DFT results

Crystal; Space group; System; Functional; Remark; Si-29 contact hyperfine constant [MHz]; Axial spin-dipolar term b of the ²⁹Si A-tensor (A∥ = a_iso + 2b) [MHz]
Si-I; -; defect pair of the H interstitial and a monovacancy (H_i–V_Si), charge 0, spin 1/2, about Cs symmetry, nucleus: Si with 4 Si at 2.36 Å, 5.9 Å from the atom with the most spin, mean of 2 alike; r2SCAN on HSE06 geometries; the isotropic part lacks core polarization; -13.6; -2.04
4H-SiC; P63mc; B on C's site next to B on C's site, 4H polytype, charge -1, spin 1/2, on the quasi-cubic site of C and the quasi-cubic site of C, about Cs symmetry, nucleus: Si with 3 C at 1.89 to 1.91 Å and 1 B at 1.92 Å, 1.92 Å from the atom with the most spin, mean of 2 alike; r2SCAN on HSE06 geometries; the isotropic part lacks core polarization; 16.0; 0.51